{"formula": "BaHf2O6Sr", "sg": "P4/mmm", "case": "P4/mmm chemical order, 67% hetero-pairs", "xc": "SevenNet-l3i5 (machine-learned potential)", "atomic volume [Å³ per atom]": 14.5}
{"formula": "Cu2NiPt", "sg": "C2/m", "xc": "RPBE", "near-Fermi-level density of states (DOS, window half-width ≈ 0.2 eV) [states/eV per atom]": 0.605, "average Fermi velocity [10⁵ m/s]": 4.589}
{"formula": "InS2Se2V", "sg": "P3m1", "xc": "HSE06", "net spin moment [μB/atom]": 0.11}
{"formula": "Ca2PbSn5", "sg": "Pmmm", "case": "+4.5% shear strain between [100] and [001]", "xc": "PET-MAD-S 1.6 (machine-learned potential)", "ΔE vs. the undeformed cell [meV atom⁻¹]": 2.837, "shear stress [GPa]": 0.734}
{"formula": "Au3CuSn4", "sg": "Pmma", "case": "+3% uniaxial deformation along [001]", "xc": "PBEsol", "cell length a [Å]": 5.432, "b-axis length [Å]": 4.137, "unit-cell parameter c [Å]": 15.41, "theoretical density [g/cc]": 10.83, "mean nearest-neighbour distance [Å]": 2.741, "shortest Cu–X distance (X in the first shell) [Å]": 2.671}
{"formula": "Na2SO", "sg": "P31m", "xc": "PBE", "ΔEf [eV/atom]": -1.01}
{"formula": "CrSe2", "sg": "P63/mmc", "case": "+2% biaxial strain in the (0001) plane, other dimensions held", "xc": "LDA", "ΔE vs. the undeformed cell [meV atom⁻¹]": 10.03, "mean in-plane normal stress in the tension-positive convention [GPa]": 4.332}
{"formula": "Rh2P", "sg": "Fm-3m", "xc": "MACE-MPA-0 (machine-learned potential)", "remark": "without LO-TO splitting", "highest optical phonon frequency at Γ [cm⁻¹]": 320}
{"formula": "Hg4SSeTe2", "sg": "P4/mmm", "xc": "r²SCAN+rVV10", "near-Fermi-level density of states (DOS, window half-width ≈ 0.2 eV) [states/eV per atom]": 0.500}
{"formula": "MoNbSe8W2", "sg": "Pmm2", "xc": "optB86b-vdW", "remark": "doubtful: it includes the strain energy of another functional's geometry", "ΔEf [eV/atom]": -0.65}
{"formula": "Ge2NiPt5Si2", "sg": "Cm", "case": "biaxial ε∥ = -1%, (001) plane", "xc": "PBEsol", "D(EF) [states/eV per atom]": 0.366}
{"formula": "BaO6SrZr2", "sg": "P4/mmm", "case": "biaxial ε∥ = -3%, (001) plane", "xc": "LDA", "remark": "doubtful", "mh* (harmonic average over directions) [mₑ]": 1.171}
{"formula": "Mg2Cd2STe3", "sg": "Pmm2", "xc": "WC", "calculated band-gap energy [eV]": 1.00}
{"formula": "N4Nb3Ta", "sg": "C2/m", "xc": "LAK", "near-Fermi-level density of states (DOS, window half-width ≈ 0.2 eV) [states/eV per atom]": 0.348}
{"formula": "Ga2Se2Te", "case": "two-dimensional structure, lattice fixed to that of Sb2Se2Te", "xc": "r²SCAN", "remark": "doubtful", "ionization potential [eV]": 6.18}
{"formula": "BaHfNCl", "sg": "R3m", "xc": "PET-MAD-S 1.6 (machine-learned potential)", "atomic volume [Å³ per atom]": 19.9}